Computed values

Compound & Space group & System & Functional & Remark & Formation energy [eV] \\
\hline
TiPBr & - & point defect $\mathrm{V_{Br}}$ (q = 0) in a sheet, 36-atom supercell, referenced to the pure elements & PET-OMat-S (machine-learned potential) & - & 2.16 \\
Ti$_4$InC$_2$Sb & P$\bar{6}$m2 & point defect $\mathrm{V_{Ti}}$ (q = 0) (site 2 of 2), 32-atom supercell, referenced to the pure elements & DFT (r2SCAN) & doubtful: it includes the strain energy of another functional's geometry & 4.59 \\
LaYAl$_2$O$_6$ & R32 & point defect $\mathrm{V_{Y}}$ (q = 0), 40-atom supercell, referenced to the pure elements & DFT (PBEsol) & doubtful: it includes the strain energy of another functional's geometry & 12.16 \\
Pb$_3$S$_2$Se & I4/mmm & point defect $\mathrm{V_{Se}}$ (q = 0), 30-atom supercell, referenced to the pure elements & DFT (PBE) & doubtful & 1.93 \\
ZrTi$_3$Si$_8$ & C222 & point defect $\mathrm{V_{Ti}}$ (q = 0) (site 1 of 2), 24-atom supercell, referenced to the pure elements & DFT (PBE) & - & 3.97 \\
PdPt$_3$S$_4$ & Fmmm & point defect $\mathrm{V_{S}}$ (q = 0), 24-atom supercell, referenced to the pure elements & PET-OMAD-S (machine-learned potential) & - & 3.80 \\
Al$_2$TeSe & R3m & point defect $\mathrm{Te_{Se}}$ (q = 0), 28-atom supercell, referenced to the pure elements & DFT (r2SCAN) & doubtful: it includes the strain energy of another functional's geometry & 0.72 \\
cubic ReO$_3$ & - & point defect $\mathrm{V_{O}}$ (q = 0), 32-atom supercell, Re-rich conditions & DFT (PBE) & - & 2.07 \\
TaC & P6$_3$mc & point defect $\mathrm{Ta_{i}}$ (q = 0), 32-atom supercell, Ta-rich conditions & DFT (PBEsol) & - & 2.76 \\
MoN & P6$_3$/mmc & point defect $\mathrm{V_{Mo}}$ (q = 0) (site 2 of 2), 32-atom supercell, Mo-rich conditions & DFT (PBEsol) & - & 0.42 \\
W$_6$MoN$_7$ & Cm & point defect $\mathrm{V_{N}}$ (q = 0) (site 4 of 7), 42-atom supercell, referenced to the pure elements & SevenNet-0 (machine-learned potential) & - & 0.94 \\
In$_2$SeS & P$\bar{6}$m2 & point defect $\mathrm{S_{i}}$ (q = 0), 32-atom supercell, referenced to the pure elements & r²SCAN+rVV10 & doubtful: it includes the strain energy of another functional's geometry & -0.19 \\
MgZn$_2$Te$_3$ & Pmm2 & point defect $\mathrm{Zn_{i}}$ (q = 0), 24-atom supercell, referenced to the pure elements & DFT (PBEsol) & doubtful: it includes the strain energy of another functional's geometry & 1.48 \\
W$_4$Ge$_3$Si$_5$ & Amm2 & point defect $\mathrm{V_{W}}$ (q = 0) (next to 6 Ge and 4 Si), 24-atom supercell, referenced to the pure elements & DFT (PBEsol) & - & 2.63 \\
SnSi$_5$C$_6$ & R3 & point defect $\mathrm{V_{C}}$ (q = 0) (site 3 of 4), 24-atom supercell, referenced to the pure elements & DFT (PBE) & - & 4.73 \\
In$_2$Ga$_2$AlAs$_5$ & R3m & point defect $\mathrm{Al_{As}}$ (q = 0) (next to 1 Al and 3 In), 40-atom supercell, referenced to the pure elements & revPBE & doubtful: it includes the strain energy of another functional's geometry & 2.27 \\
WAl$_5$ & P6$_3$22 & point defect $\mathrm{V_{W}}$ (q = 0), 36-atom supercell, Al-rich conditions & PET-OMAD-S (machine-learned potential) & - & 1.62 \\
Ga4TeSe2S & P3m1 & neutral Te-on-S antisite, 32-atom cell, from the pure elements & MACE-MPA-0+D3(BJ) (machine-learned potential) & - & 0.72 \\
LaTh$_3$Zn$_2$ & Fmm2 & point defect $\mathrm{V_{Zn}}$ (q = 0), 24-atom supercell, referenced to the pure elements & PET-OMat-S (machine-learned potential) & - & 1.26 \\
Ga3AlO6 & Cm & neutral Ga vacancy (site 1 of 3), 30-atom cell, from the pure elements & WC & doubtful: it includes the strain energy of another functional's geometry & 9.70 \\
Pt5S2Se8 & P1 & neutral S vacancy (site 1 of 2), 30-atom cell, from the pure elements & rVV10 & - & 1.83 \\
BaLaAlO$_4$ & I4mm & point defect $\mathrm{V_{O}}$ (q = 0) (site 1 of 3), 35-atom supercell, referenced to the pure elements & DFT (PBE) & doubtful: it includes the strain energy of another functional's geometry & 6.37 \\
Ge3Sn & P-4m2 & neutral Li interstitial, 32-atom cell, Ge-rich & DFT (r2SCAN) & doubtful: it includes the strain energy of another functional's geometry & 0.03 \\
GaAl$_3$As$_3$Sb & R3m & point defect $\mathrm{As_{Al}}$ (q = 0), 32-atom supercell, referenced to the pure elements & PET-MAD-S 1.6 (machine-learned potential) & - & 2.15 \\
Sr$_5$Si$_3$ & Fmmm & point defect $\mathrm{V_{Si}}$ (q = 0) (8-fold site), 32-atom supercell, Si-rich conditions & PET-OMat-S (machine-learned potential) & - & 1.46 \\
InGa$_3$Al$_2$N$_6$ & P3m1 & point defect $\mathrm{Li_{i}}$ (q = 0), 36-atom supercell, referenced to the pure elements & DFT (PBEsol) & - & 1.46 \\
MgAlB$_4$ & Immm & point defect $\mathrm{V_{B}}$ (q = 0), 24-atom supercell, referenced to the pure elements & DFT (r2SCAN) & - & 2.62 \\
Y$_2$Zr$_2$O$_7$ & Fd$\bar{3}$m & point defect $\mathrm{V_{Zr}}$ (q = 0), 44-atom supercell, referenced to the pure elements & DFT (PBEsol) & - & 16.00 \\
ferroelectric LiTaO$_3$ & - & point defect $\mathrm{V_{Li}}$ (q = 0), 40-atom supercell, referenced to the pure elements & DFT (PBE) & doubtful: it includes the strain energy of another functional's geometry & 5.05 \\
W$_3$Mo$_5$ & C2/m & point defect $\mathrm{V_{W}}$ (q = 0) (next to 5 Mo and 3 W), 32-atom supercell, Mo-rich conditions & DFT (PBEsol) & - & 3.21 \\
HfSn$_2$GeO$_8$ & Cmm2 & point defect $\mathrm{V_{O}}$ (q = 0) (site 3 of 4), 24-atom supercell, referenced to the pure elements & RPBE & - & 3.03 \\
MoGeSi & I4mm & point defect $\mathrm{O_{i}}$ (q = 0), 27-atom supercell, referenced to the pure elements & DFT (PBEsol) & - & 0.28 \\